Calculated properties

Calculations on Ba2Sr3Pd in Immm (-1.6% biaxial strain in the (001) plane) with r²SCAN+SOC yield an electronic DOS in a window of about ±0.2 eV centered on the Fermi energy of 0.868 states/eV per atom, a strain energy per atom of 2.511 meV atom⁻¹ and an average of the two in-plane principal stresses (tension taken as positive) of -0.516 GPa.
With r²SCAN+SOC, we obtain for MoP$_{2}$ (molybdenum diphosphide) in #12 (cell parameters taken from NbP$_{2}$) an electronic DOS in a window of about ±0.2 eV centered on the Fermi energy of 0.341 states/eV per atom.
Calculations on Ta2CrIr in P4/mmm with LAK yield an electronic DOS in a window of about ±0.2 eV centered on the Fermi energy of 0.616 states/eV per atom and an average Fermi velocity of 4.194 10⁵ m/s.
With SCAN, we obtain for the lutetium titanium indium carbide LuTi$_{2}$InC in #123 (cell parameters taken from ScTi$_{2}$InC) an electronic DOS in a window of about ±0.2 eV centered on the Fermi energy of 0.623 states/eV per atom.
With HSEsol, we obtain for La$_{4}$Mg$_{3}$Ga intermetallic in #166 (+3% uniaxial strain parallel to [1$\bar{1}$00]) an electronic DOS in a window of about ±0.2 eV centered on the Fermi energy of 0.882 states/eV per atom, a strain energy per atom of 4.928 meV atom⁻¹ and a σ$_{uniaxial}$ (tensile > 0) of 1.743 GPa.
Calculations on LaCu2Au in P4/mmm (on the lattice of LaPd2Au) with hybrid DFT (HSE06) yield an electronic DOS in a window of about ±0.2 eV centered on the Fermi energy of 0.533 states/eV per atom and an average Fermi velocity of 5.401 10⁵ m/s.
Calculations on the tungsten molybdenum carbide W$_{4}$MoC$_{4}$ in #87 (cell parameters taken from Ta$_{4}$MoC$_{4}$) with DFT-LDA yield an electronic DOS in a window of about ±0.2 eV centered on the Fermi energy of 0.484 states/eV per atom.
Calculations on RuCu in P4mm with BLYP yield an electronic DOS in a window of about ±0.2 eV centered on the Fermi energy of 1.086 states/eV per atom.
Calculations on the titanium molybdenum silicide TiMoSi$_{4}$ in #123 with DFT (PBEsol) yield an electronic DOS in a window of about ±0.2 eV centered on the Fermi energy of 0.332 states/eV per atom, a ħω_p (directional average) of 4.387 eV, a basal-plane Drude plasma energy ħω_p of 4.786 eV, a Drude plasma energy ħω_p along the c axis of 3.453 eV, a direction-averaged ρλ of 14.59 10⁻¹⁶ Ω m² and a bulk resistivity × MFP, basal plane of 12.56 10⁻¹⁶ Ω m².
With r²SCAN+SOC, we obtain for V$_{4}$W intermetallic in #166 (pressure: 12 GPa) an electronic DOS in a window of about ±0.2 eV centered on the Fermi energy of 1.312 states/eV per atom.
With r²SCAN+D3(BJ), we obtain for PtNb2S4Se2 in C2/m an electronic DOS in a window of about ±0.2 eV centered on the Fermi energy of 0.169 states/eV per atom.
Calculations on eta-N$_{2}$Ti$_{3}$ (pressure: 4.5 GPa) with DFT (PBEsol) yield an electronic DOS in a window of about ±0.2 eV centered on the Fermi energy of 0.512 states/eV per atom.
Calculations on NbMo$_{7}$ intermetallic in #139 with MS2 yield an electronic DOS in a window of about ±0.2 eV centered on the Fermi energy of 0.557 states/eV per atom.
Calculations on In2AlP2As in P-3m1 (on the lattice of In2AlP2Sb) with DFT-LDA yield an electronic DOS in a window of about ±0.2 eV centered on the Fermi energy of 0.507 states/eV per atom.
With WC, we obtain for LiPd$_{2}$In intermetallic in #225 an electronic DOS in a window of about ±0.2 eV centered on the Fermi energy of 0.429 states/eV per atom and an average Fermi velocity of 7.302 10⁵ m/s.
Calculations on YZrCu$_{2}$ intermetallic in #225 with DFT (r2SCAN) yield an electronic DOS in a window of about ±0.2 eV centered on the Fermi energy of 1.012 states/eV per atom, an average Fermi velocity of 2.973 10⁵ m/s, a spin polarization around the Fermi energy of 44.23 %, a maximum spin magnetic moment on a single atom of 0.409 μ_B, a ħω_p (directional average) of 4.741 eV and a direction-averaged ρλ of 9.924 10⁻¹⁶ Ω m².
With DFT-LDA, we obtain for CaY$_{3}$Pt$_{4}$Zn$_{2}$ intermetallic in #5 an electronic DOS in a window of about ±0.2 eV centered on the Fermi energy of 0.581 states/eV per atom.
Calculations on GeSi8C in R3m (+0.5% biaxial strain in the (10-10) plane) with DFT-LDA yield an electronic DOS in a window of about ±0.2 eV centered on the Fermi energy of 0.075 states/eV per atom.
Calculations on Nb2TiMo in Fm-3m (on the lattice of Nb2WMo) with rSCAN yield an electronic DOS in a window of about ±0.2 eV centered on the Fermi energy of 1.444 states/eV per atom and an average Fermi velocity of 4.513 10⁵ m/s.
With DFT (PBEsol), we obtain for B2 CoAl in Pm-3m (+1.5% shear strain between [001] and [110]) an electronic DOS in a window of about ±0.2 eV centered on the Fermi energy of 0.481 states/eV per atom, an average Fermi velocity of 3.074 10⁵ m/s, a strain energy per atom of 1.222 meV atom⁻¹ and a shear stress of 2.327 GPa.
Calculations on Mn2N in P63/mmc (+1.2% biaxial strain in the (0001) plane) with TPSS yield an electronic DOS in a window of about ±0.2 eV centered on the Fermi energy of 0.867 states/eV per atom, a strain energy per atom of 4.567 meV atom⁻¹ and an average of the two in-plane principal stresses (tension taken as positive) of 7.065 GPa.
Calculations on CrPb2 in P6222 with AM05 (remark: not the ground state) yield an electronic DOS in a window of about ±0.2 eV centered on the Fermi energy of 0.620 states/eV per atom, a spin polarization around the Fermi energy of 2.45 % and a maximum spin magnetic moment on a single atom of 3.845 μ_B.
With DFT (PBEsol), we obtain for Sn2SiGe3 in P3m1 an electronic DOS in a window of about ±0.2 eV centered on the Fermi energy of 0.064 states/eV per atom, a polycrystalline shear modulus in the Voigt-Reuss-Hill approximation of 35.15 GPa, a VRH Young's modulus of 87.99 GPa, a C11 of 108.1 GPa, a C12 of 36.09 GPa and a C13 of 30.65 GPa.
With r²SCAN+SOC, we obtain for W2B in I4/mcm (+4.5% uniaxial strain along [100], other dimensions held) an electronic DOS in a window of about ±0.2 eV centered on the Fermi energy of 0.521 states/eV per atom, a strain energy per atom of 39.99 meV atom⁻¹ and a σ$_{uniaxial}$ (tensile > 0) of 22.04 GPa.